First-principles data

| Crystal | Symmetry | Functional | Remark | E_f [eV atom⁻¹] |
|---|---|---|---|---|
| TiCuGa2 | Cmcm | r2SCAN+SOC | - | -0.30 |
| As2 B1 Ga1 | Pmc2_1, No. 26 | vdW-DF3-opt2 | - | -0.01 |
| Ge2 Nb1 V2 | P4/mbm, No. 127 | DFT (r2SCAN) | - | -0.30 |
| Au1 Cu3 S2 | R32, No. 155 | DFT-LDA | - | -0.11 |
| Al3 Ga4 P3 Sb4 | R3m, No. 160 | DFT-LDA | doubtful: it includes the strain energy of another functional's geometry | -0.20 |
| Ba2 Bi1 Br1 | R-3m, No. 166 | DFT (r2SCAN) | - | -1.76 |
| Rh7 Tl1 | Fm-3m, No. 225 | hybrid DFT (HSE06) | - | 0.06 |
| Au8 Fe3 | C2/m, No. 12 | DFT (r2SCAN) | - | 0.07 |
| Ge3 Mo1 Nb2 Si3 | C2, No. 5 | DFT (PBEsol) | - | -0.47 |
| Ag1 Cu2 Rh1 | Pmm2, No. 25 | DFT (PBEsol) | - | 0.14 |
| MgHfBi | P4/nmm | PET-OMat-S (machine-learned potential) | - | -0.20 |
| K1 Li1 P1 Rb1 | P6_3mc, No. 186 | DFT (r2SCAN) | doubtful: it relaxed to a cell whose proportions differ from the given one's by over 8% | -0.42 |